Computed values

| formula | symmetry | system | method | remark | result |
|---|---|---|---|---|---|
| Co9Ta2Ti | P-3m1 | -3% biaxial strain in the (0001) plane | EAM (force field) | without LO-TO splitting | highest Γ-point phonon frequency 388 cm^-1 |
| HfZrSnS6 | Cm | - | r2SCAN+D3(BJ) | - | formation energy per atom -1.4 eV atom⁻¹ |
| BeSe2Te3Zn4 | Cm | at 3 GPa | DD-r2SCANH | - | calculated minimum direct band gap 2.676 eV |
| BaCuInZn | R3m | - | DFT-r2SCAN | - | average volume per atom 26 Å³/atom |
| F6MgPb | Fm-3m | - | DFT-PBEsol | - | calculated minimum direct band gap 2.837 eV |
| HfScZn2 | Fm-3m | on the lattice of HfTiZn2 | DFT-HSE06 | - | near-Fermi-level density of states (DOS, window half-width ≈ 0.2 eV) 0.527 states/eV per atom; average vF 3.850 10⁵ m/s |
| Bi2Ir | Fm-3m | - | revTPSS | - | average volume per atom 25 Å³/atom |
| GeSbTe3 | R3m | -2.4% uniaxial strain along [1-100], other dimensions held | r2SCAN+rVV10 | - | mean nearest-neighbour distance 2.900 Å; min. Te–1NN distance 2.768 Å; first-shell Te bond distance (max.) 3.109 Å |
| N2O2S3 | C2/c | at 4 GPa | DFT (LDA) | - | average volume per atom 13 Å³/atom |
| NbO4W | P-421m | - | DFT-PBEsol | - | formation energy per atom -2.3 eV atom⁻¹ |
| BiLa2 | I4/mmm | - | PET-MAD-S 1.6 (machine-learned potential) | without LO-TO splitting | highest Γ-point phonon frequency 104 cm^-1 |
| KNaTa2O6 | Fm-3m | -3% biaxial strain in the (001) plane | DFT-PBEsol | - | E(ε) − E(0) 41.10 meV/atom; average in-plane normal stress (+ tensile, − compressive) -18.49 GPa |
| BiCaLi | I4/mmm | on the lattice of CaMgBi | DFT-r2SCAN | - | near-Fermi-level density of states (DOS, window half-width ≈ 0.2 eV) 0.187 states/eV per atom |
| AsGa3InN3 | Pm | - | DFT-HSE06 | - | mixing enthalpy with respect to Pm InGa3As4 and Pm InGa3N4 179.5 meV/atom |
| Nb2Os3Rh6Ta | C2/m | - | PET-OMAD-S (machine-learned potential) | - | average volume per atom 14 Å³/atom |
| In3Al4P7 | R3m | - | DFT-PBEsol | - | static dielectric constant κ 12 |
| Ge3SiVW | Cm | - | PET-OMAD-S (machine-learned potential) | - | G_Hill 129.8 GPa; Young's modulus E in the Hill approximation 310.6 GPa; polycrystalline Poisson's ratio ν (Hill average) 0.196; polycrystalline longitudinal sound velocity 6.046 km/s; shear sound speed (polycrystalline) 3.716 km/s; Debye temperature from elastic constants 504.8 K |
| BCu2NiSc | P4/mmm | - | SevenNet-0 (machine-learned potential) | - | average volume per atom 13 Å³/atom |
| AgHgMg2Zn2 | C2/m | +2.25% biaxial strain in the (001) plane, other dimensions held | DFT-PBEsol | doubtful | E(ε) − E(0) 10.00 meV/atom |
| NbO6Pb2Y | C2/m | - | DFT-r2SCAN | - | direction-averaged hole mass mh (harmonic mean) 0.803 m0 |
| CuAlTe2 (copper aluminum ditelluride) | R3m | - | r2SCAN-L | - | average volume per atom 28 Å³/atom |
| YZr2 | R-3m | - | MACE-MPA-0 (machine-learned potential) | - | average volume per atom 26 Å³/atom |
| Ge2LaO10Sc2Y | C2 | - | HSE06+BSE | - | n_BSE(589 nm) 2.039 |
| CuGaInKTe4 | I-4 | - | DFT-HSE06 | doubtful: it relaxed to a cell whose proportions differ from the given one's by over 8% | electron effective mass m* 0.12 m0 |
| ordered Cd0.2Hg0.4Zn0.4Se | I-4m2 | - | DFT (LDA) | - | calculated VBM–CBM gap 0.0 eV |
| AlInO6W | P312 | -1% biaxial strain in the (10-10) plane | DFT-r2SCAN | without LO-TO splitting | highest Γ-point phonon frequency 863 cm^-1 |
| ordered Al0.5Ga1.5NP | P3m1 | - | MACE-MPA-0 (machine-learned potential) | - | B0 83 GPa |
| ZnMoO4 | P2/c | +3% uniaxial strain along [001] | MACE-MPA-0 (machine-learned potential) | - | E(ε) − E(0) 4.611 meV/atom; axial stress under uniaxial loading (tensile positive) 4.344 GPa |
| Al4P3N | P-43m | - | WC | - | average volume per atom 17 Å³/atom |
| ordered ScTe1.75Se0.25 | Cm | - | PET-OMat-S (machine-learned potential) | - | G_Hill 23.49 GPa; Young's modulus E in the Hill approximation 60.75 GPa; ω_max(Γ) of the simulation cell 229.5 cm^-1; mixing enthalpy with respect to Immm ScTe2 and Immm ScSe2 8.569 meV/atom; polycrystalline Poisson's ratio ν (Hill average) 0.293; polycrystalline longitudinal sound velocity 3.662 km/s |
| ordered Cd0.75Zn0.25Se0.5Te0.5 | Amm2 | - | DFT-r2SCAN | without LO-TO splitting | highest Γ-point phonon frequency 178 cm^-1 |
| ordered ZnS0.25Se0.5Te0.25 | R3m | - | optB88-vdW | doubtful: it includes the strain energy of another functional's geometry | formation energy per atom -0.4 eV atom⁻¹ |